Calculated properties

Task: estimate the rev-vdW-DF2 result for Sn/β-Mo₂N(001) (single adatom, clean surface).
Answer: distance to the nearest Mo atom (at its lowest site) 2.84 Å, height above the clean surface's outermost atom (at its lowest site) 1.64 Å, Bader charge (at its lowest site) -0.13 e and magnitude of its Hirshfeld spin moment (at its lowest site) 0.00 μB

Q: What does r²SCAN+rVV10 give for a single W adatom on a 1-ML pseudomorphic Mo overlayer on Ta(110) (remark: the added element's arrangement is assumed)?
A: The distance to the nearest Mo atom (at its lowest site) is 2.35 Å, the height above the clean surface's outermost atom (at its lowest site) is 1.69 Å, the Bader charge (at its lowest site) is -0.26 e and the magnitude of its Hirshfeld spin moment (at its lowest site) is 0.00 μB.